{"formula": "amorphous HfO2 with 6.7 OH per nm²", "case": "HfCl4 adsorbed on a full inhibitor layer of FC6H4NH2 (bound by FC6H4NH2 + OH* → C6H5NF* + H2O; 3.3 per nm²), less one molecule per cell,, 1.19 nm² cell", "xc": "HSE06-D3(BJ)//r2SCAN+rVV10", "remark": "not checked against measurements; includes a rearrangement of the surface; one patch of a glass that a learned potential made", "molecular E_ads, negative for exothermic adsorption [eV]": -3.02}